Simulation summary

* a-InZnO (In:Zn = 1:3), O atom (bonded to 2 In and 2 Zn; 3.01 Å from the defect) at an O vacancy (charge 0; the missing O was bonded to 2 In and 2 Zn; nearest metals In at 1.4 Å, Zn at 2.1 Å, In at 2.7 Å, Zn at 3.2 Å and Zn at 3.3 Å): r2SCAN (remark: such values missed their lab check; a learned potential made the glass; includes a lasting rearrangement of the glass) NQCC C_Q for ¹⁷O 3.69 MHz, EFG asymmetry parameter η 0.75
* amorphous In-Ga-Zn oxide (In:Ga:Zn = 2:1:2), O atom (bonded to 3 In; 2.93 Å from the defect) at an O vacancy holding one H (charge +1; as H on metal; the missing O was bonded to 3 In and 1 Ga; nearest metals Ga at 1.8 Å, In at 2.4 Å, In at 2.5 Å, In at 2.5 Å and Ga at 3.6 Å): HSE06 on r²SCAN geometries (remark: such values missed their lab check; a learned potential made the glass) NQCC C_Q for ¹⁷O 5.53 MHz
* amorphous InGaZnO4, O atom (bonded to 1 In and 2 Ga; 3.10 Å from the defect) at an O vacancy (charge +2; the missing O was bonded to 2 In and 1 Ga; nearest metals Ga at 2.4 Å, In at 2.5 Å, In at 2.5 Å, Ga at 3.0 Å and Zn at 3.1 Å): HSE06 on r²SCAN geometries (remark: such values missed their lab check; a learned potential made the glass) NQCC C_Q for ¹⁷O 4.76 MHz
* a-InGaZnO (In:Ga:Zn = 4:2:3), O atom (bonded to 2 In, 1 Ga and 1 Zn; 3.21 Å from the defect) at an O vacancy holding one H (charge -1; as H on metal; the missing O was bonded to 3 In; nearest metals In at 1.4 Å, In at 2.1 Å, In at 2.3 Å, Zn at 2.9 Å and Zn at 3.3 Å): LAK on r²SCAN geometries (remark: such values missed their lab check; a learned potential made the glass; it may ionize in a larger cell; metals trap two of the electrons, and in HSE06 such forms are almost never as stable as charge +1) NQCC C_Q for ¹⁷O 2.44 MHz
* amorphous Ga-Zn oxide (Ga:Zn = 5:1), O atom (neighbours Ga at 1.85 Å (which has 4 O), Ga at 1.92 Å (4 O), Ga at 1.99 Å (4 O); 2.22 Å from the defect) at an O vacancy (charge +2; the missing O was bonded to 4 Ga; nearest metals Ga at 1.9 Å, Ga at 2.1 Å, Ga at 2.2 Å, Ga at 2.4 Å and Ga at 3.6 Å): HSE06 on r²SCAN geometries (remark: such values missed their lab check; a learned potential made the glass) NQCC C_Q for ¹⁷O 6.57 MHz, EFG asymmetry parameter η 0.61
* a-InGaZnO (In:Ga:Zn = 3:1:2), O atom (bonded to 2 In and 2 Zn; 2.71 Å from the defect) at an O vacancy holding one H (charge +1; as H on metal; the missing O was bonded to 2 In, 1 Ga and 1 Zn; nearest metals Zn at 1.8 Å, In at 2.0 Å, In at 2.1 Å, Ga at 2.8 Å and Ga at 3.5 Å): r2SCAN (remark: such values missed their lab check; a learned potential made the glass) NQCC C_Q for ¹⁷O 1.95 MHz, EFG asymmetry parameter η 0.88
* amorphous Ga-Zn oxide (Ga:Zn = 1:1), O atom (bonded to 2 Ga and 2 Zn; 3.01 Å from the defect) at an O vacancy holding one H (charge +1; as H on metal; the missing O was bonded to 2 Ga and 2 Zn; nearest metals Zn at 1.8 Å, Zn at 2.0 Å, Ga at 2.5 Å, Zn at 3.0 Å and Ga at 3.0 Å): LAK on r²SCAN geometries (remark: such values missed their lab check; a learned potential made the glass) NQCC C_Q for ¹⁷O 2.70 MHz
* a-InGaZnO (In:Ga:Zn = 1:4:1), O atom (bonded to 3 Ga at 1.83 to 2.15 Å), non-defective cell, melt-quench realization 2: HSE06 on r²SCAN geometries (remark: such values missed their lab check; a learned potential made the glass) NQCC C_Q for ¹⁷O 4.69 MHz
* a-InGaO (In:Ga = 2:1), O atom (bonded to 4 In at 2.08 to 2.28 Å), non-defective cell, melt-quench realization 1: HSE06 on r²SCAN geometries (remark: such values missed their lab check; a learned potential made the glass) NQCC C_Q for ¹⁷O -2.48 MHz
* a-InGaZnO (In:Ga:Zn = 1:3:2), O atom (bonded to 2 Ga and 2 Zn; to 2 Ga and 1 Zn without the defect; 3.16 Å from the defect) at an O vacancy (charge +2; the missing O was bonded to 2 In and 1 Zn; nearest metals In at 2.2 Å, In at 2.5 Å, Zn at 2.7 Å, Ga at 3.4 Å and Ga at 3.5 Å): r2SCAN (remark: such values missed their lab check; a learned potential made the glass; includes a lasting rearrangement of the glass) NQCC C_Q for ¹⁷O 3.48 MHz, EFG asymmetry parameter η 0.76
* a-InGaZnO (In:Ga:Zn = 2:1:1), O atom (bonded to 3 In and 1 Zn at 2.12 to 2.37 Å), non-defective cell, melt-quench realization 5: HSE06 on r²SCAN geometries (remark: such values missed their lab check; a learned potential made the glass) NQCC C_Q for ¹⁷O -3.33 MHz
* a-InGaZnO (In:Ga:Zn = 2:2:1), O atom (bonded to 2 Ga and 1 Zn; 2.83 Å from the defect) at interstitial H (charge +1; as a hydroxyl; nearest metals Ga at 2.4 Å, In at 2.5 Å, Zn at 2.8 Å, Ga at 2.9 Å and In at 3.4 Å): r2SCAN (remark: such values missed their lab check; a learned potential made the glass) NQCC C_Q for ¹⁷O 3.76 MHz, EFG asymmetry parameter η 0.78
* a-InGaO (In:Ga = 1:1), O atom (bonded to 2 In and 1 Ga at 1.83 to 2.19 Å), non-defective cell, melt-quench realization 4: LAK on r²SCAN geometries (remark: such values missed their lab check; a learned potential made the glass) NQCC C_Q for ¹⁷O 4.51 MHz
* a-InGaO (In:Ga = 1:2), O atom (bonded to 1 In and 2 Ga at 1.83 to 2.44 Å), non-defective cell, melt-quench realization 2: r2SCAN (remark: such values missed their lab check; a learned potential made the glass) NQCC C_Q for ¹⁷O 4.62 MHz, EFG asymmetry parameter η 0.54
* a-InGaZnO (In:Ga:Zn = 2:1:3), O atom (bonded to 1 In and 3 Zn at 1.96 to 2.17 Å), non-defective cell, melt-quench realization 2: r²SCAN with semicore states (remark: such values missed their lab check; a learned potential made the glass) NQCC C_Q for ¹⁷O -1.55 MHz
* amorphous In-Zn oxide (In:Zn = 1:5), O atom (bonded to 1 In and 3 Zn; 3.73 Å from the defect) at an O vacancy (charge 0; the missing O was bonded to 4 Zn; nearest metals Zn at 1.4 Å, Zn at 1.7 Å, Zn at 2.1 Å, Zn at 2.5 Å and Zn at 3.6 Å): HSE06 on r²SCAN geometries (remark: such values missed their lab check; a learned potential made the glass) NQCC C_Q for ¹⁷O 6.14 MHz
* amorphous In-Ga-Zn oxide (In:Ga:Zn = 1:1:4), O atom (bonded to 1 Ga and 3 Zn; 2.99 Å from the defect) at an O vacancy holding one H (charge -1; as H on metal; the missing O was bonded to 1 Ga and 3 Zn; nearest metals Ga at 1.7 Å, Zn at 2.0 Å, Zn at 2.5 Å, Zn at 2.6 Å and Zn at 3.3 Å): r2SCAN (remark: such values missed their lab check; a learned potential made the glass; it may ionize in a larger cell; metals trap two of the electrons, and in HSE06 such forms are almost never as stable as charge +1; includes a lasting rearrangement of the glass) NQCC C_Q for ¹⁷O 2.87 MHz, EFG asymmetry parameter η 0.82
* In₂O₃ in the amorphous state, O atom (bonded to 4 In; 3.78 Å from the defect) at an O vacancy holding one H (charge -1; as H on metal; the missing O was bonded to 3 In; nearest metals In at 2.1 Å, In at 2.4 Å, In at 2.5 Å, In at 3.2 Å and In at 3.6 Å): HSE06 on r²SCAN geometries (remark: such values missed their lab check; a learned potential made the glass; it may ionize in a larger cell; metals trap two of the electrons, and in HSE06 such forms are almost never as stable as charge +1; includes a lasting rearrangement of the glass) NQCC C_Q for ¹⁷O -1.52 MHz
* a-InZnO (In:Zn = 5:1), O atom (neighbours Zn at 2.00 Å (which has 4 O), In at 2.06 Å (4 O), In at 2.18 Å (6 O), In at 2.33 Å (6 O); 3.22 Å from the defect) at an O vacancy (charge 0; the missing O was bonded to 3 In and 1 Zn; nearest metals In at 1.8 Å, Zn at 2.4 Å, In at 2.6 Å, In at 2.7 Å and In at 3.0 Å): LAK on r²SCAN geometries (remark: such values missed their lab check; a learned potential made the glass; it may ionize in a larger cell) NQCC C_Q for ¹⁷O -2.76 MHz, EFG asymmetry parameter η 0.77
* amorphous In-Zn oxide (In:Zn = 2:1), O atom (bonded to 2 In and 2 Zn at 2.07 to 2.11 Å), defect-free, quenched sample 2: r2SCAN (remark: such values missed their lab check; a learned potential made the glass; the sign means little, as η is near 1) NQCC C_Q for ¹⁷O -3.22 MHz, EFG asymmetry parameter η 0.96
* a-InGaZnO (In:Ga:Zn = 1:1:2), O atom (bonded to 1 Ga and 2 Zn; 3.55 Å from the defect) at an O vacancy holding one H (charge +1; as H on metal; the missing O was bonded to 2 Ga and 1 Zn; nearest metals Ga at 1.8 Å, Ga at 2.1 Å, Ga at 3.2 Å, Zn at 3.4 Å and Zn at 3.4 Å): HSE06 on r²SCAN geometries (remark: such values missed their lab check; a learned potential made the glass; includes a lasting rearrangement of the glass) NQCC C_Q for ¹⁷O 5.42 MHz
* a-InZnO (In:Zn = 1:1), O atom (bonded to 3 In and 1 Zn at 2.06 to 2.36 Å), non-defective cell, melt-quench realization 2: r2SCAN (remark: such values missed their lab check; a learned potential made the glass) NQCC C_Q for ¹⁷O 1.79 MHz, EFG asymmetry parameter η 0.87
* a-InGaZnO (In:Ga:Zn = 3:1:1), O atom (bonded to 3 In and 1 Zn; 2.78 Å from the defect) at interstitial H (charge -1; as H on metal; nearest metals In at 1.9 Å, In at 2.0 Å, In at 2.7 Å, Zn at 2.9 Å and In at 3.2 Å): HSE06 on r²SCAN geometries (remark: such values missed their lab check; a learned potential made the glass; usually not the lowest form at this charge; includes a lasting rearrangement of the glass) NQCC C_Q for ¹⁷O -1.03 MHz
* amorphous In-Zn oxide (In:Zn = 1:2), O atom (bonded to 3 Zn; to 1 In and 3 Zn without the defect; 2.94 Å from the defect) at an O vacancy holding one H (charge +1; as H on metal; the missing O was bonded to 1 In and 2 Zn; nearest metals Zn at 1.9 Å, In at 2.0 Å, Zn at 2.0 Å, In at 3.2 Å and Zn at 3.3 Å): HSE06 on r²SCAN geometries (remark: such values missed their lab check; a learned potential made the glass) NQCC C_Q for ¹⁷O 3.55 MHz